r2SCAN ΔSCF on r2SCAN+rVV10 geometries predicts that a surface O atom (bonded to Hf, and to Hf of the adsorbate; 0.7 Å above the adsorbate-free surface's top heavy atom) beside the adsorbed product of the step O-H* + (O)2HfCl2* → (O)3HfCl* + HCl (earlier: HfCl4 binds at O-H and loses Cl as HCl, then the grafted group loses Cl as HCl to another O-H) on HfO₂(001) (monoclinic, hydroxylated, bridging OH at 7.6 nm⁻²) (adsorbed at an areal density of 0.95/nm²) (remark: its lab check passed, but had no case like this; the product may have lower forms) has an O 1s binding energy (referenced to the vacuum level of the adsorbate-free surface, calibrated to one measured line) of 534.42 eV, a XPS chemical shift of O 1s from the substrate component of -0.88 eV, an initial-state contribution to the O 1s core-level shift relative to the substrate peak of -0.98 eV and a final-state component of the O 1s CLS (referenced to the substrate line) of 0.10 eV.
LAK on r2SCAN geometries predicts that α-Ga2O3 (R-3c) with Ti on 1.56% of the Ga sites (6.5×10²⁰ cm⁻³) (periodic array of neutral dopants, at the undoped r2SCAN lattice, site symmetry 1, no spin-orbit coupling) (remark: not checked against measurements; another form is close in energy, and other methods may prefer it) has a mean energy of the second-lowest majority-spin Ti d level in the conduction band above the valence band edge of 6.78 eV, a bottom of the second-lowest Ti d level in the conduction band in the majority-spin channel, referenced to the valence band maximum of 6.74 eV, an E_top(second-lowest Ti d level, majority spin, in CB) − E_VBM of 6.81 eV, a titanium (Ti) d level filling, second-lowest majority-spin level in the conduction band of 0.0 % and a localisation on Ti of the next-to-lowest majority-spin Ti d level in the conduction band of 47 %.
PBEsol (partly with r2SCAN force constants) + T-matrix gives the point defect W_C in 3C-silicon carbide (relaxed off-site W configuration, +2 charge state) (remark: not checked against measurements; the defect's scattering is probably a little low; a charged defect's resonance can depend on the cell's size; from a small supercell, whose images affect the defect strongly) a lowest phonon scattering resonance frequency (sharp or broad) from phase-shift analysis of 3.5 THz.
PBE0-D3(BJ)//ωB97X-D3(BJ) gives the vapor-phase conversion of Ir(CH₂CHCH₂)(CO)₃ and N₂O to IrO(CH₂CHCH₂)(CO)₃ and N₂ via oxygen transfer (remark: the same calculation in ωB97M-V missed its lab check on activation energies; a far lower saddle may exist) a H(TS) − ΣH(isolated starting reactants) at 298 K for step 1 of 2 on the singlet path of 197.2 kJ/mol.
ωB97X-D3(BJ) gives the gas-phase protolysis WCl6 + (CH3)3CNH2 → W((CH3)3CNH)Cl5 + HCl a ΔS of reaction at 1 bar and 298 K of -10.7 J/(mol K) and a ZPE contribution to the enthalpy of reaction of -11.6 kJ/mol.
HSE06 on r2SCAN geometries predicts that an O atom (bonded to 1 Ga and 3 Zn at 1.87 to 2.22 Å) in amorphous Ga-Zn oxide (Ga:Zn = 2:1) (defect-free, quenched sample 7) (remark: such values missed their lab check; a learned potential made the glass; the sign means little, as η is near 1) has a C_Q(¹⁷O) of -2.56 MHz.
r2SCAN molecular dynamics predicts that the recoil ejection of Mo from the surface of (100)-oriented molybdenum with 5.1 × 10¹⁴ fluorine atoms/cm² added to its bare surface (outward normal kick of 7.082 eV, Mo site with 9 Mo-Mo and 1 Mo-F bonds to the surface, 1.48 Å down from the uppermost atom, 0.79 nm² surface cell at 0 K, one trajectory) has a magnetisation integrated within the Mo's atomic spheres at t = 15.25 fs of 1.60 μB, a magnetisation integrated within the Mo's atomic spheres at t = 32.52 fs of 3.31 μB, a magnetisation integrated within the Mo's atomic spheres at t = 51.16 fs of 3.91 μB, a magnetisation integrated within the Mo's atomic spheres at t = 74.04 fs of 4.23 μB, a magnetisation integrated within the Mo's atomic spheres at t = 103.46 fs of 4.39 μB and a magnetisation integrated within the Mo's atomic spheres at t = 136.15 fs of 4.47 μB.
detailed balance with unit sticking on optB88-vdW//rev-vdW-DF2 predicts that Al(C₂H₅)₂Cl on Al-terminated θ-CuAl₂(001) (remark: the same calculation in rev-vdW-DF2 missed its lab check on binding energies) has a log10 of the thermal desorption rate constant k_des in s⁻¹ at 200 °C of 1.0.
PBE0-D3(BJ)/SMD//B3LYP-D4 gives the aqueous cleavage of the Ga-O bond of [Ga(OH)3-OSi(OH)3]⁻ (a cluster model of a silicate of Ga) by HF with H3O⁺ (3 additional explicit water molecules, 1 M preassociated etchant, incoming ligand binds to the metal first) (remark: this method missed its lab check; the change with temperature is unreliable; the metal has fewer neighbors than in many solids, so may react far more easily than its film; the metal may hold too few waters; ωB97M-V's barriers on metals are below measured ones; forms with a further bridge, which can be much lower, were left out) a log10 of the pseudo-first-order Eyring rate constant per bond in s⁻¹ at 80 °C and 1 mol/L preassociated etchant of 9.2.
r²SCAN predicts that the Ti_Hf–Mg_Hf center in HfZrO₄ (HZO) in Pc, no. 7 (polar o-phase, (001) planes stacked Hf/Zr/Hf/Zr, q = -2) has a Bader charge on a single O atom at 4.1 Å from the defect centre of -1.32 e.
r²SCAN gives HfO₂:La (Pca2₁, 6.25% cation-site substitution, 1.56% of O sites vacant for charge balance) (coherent with the (111) plane of the polar phase at 0% biaxial strain, in its own most stable orientation, one SQS supercell (Hf₃₀La₂O₆₃)) (remark: not checked against measurements) an energy difference from the polar Pca2_1 film, E − E_film(Pca2_1) of 0.0 meV per formula unit.
GGA-PBEsol gives monoclinic (P21/c) ZrO₂ with Se on 3.12% of the anion sites (variable-cell relaxation to zero stress, Zr₃₂O₆₂Se₂ supercell) (remark: not checked against measurements) an energy relative to the polar orthorhombic Pca2_1 phase of -59.8 meV per formula unit.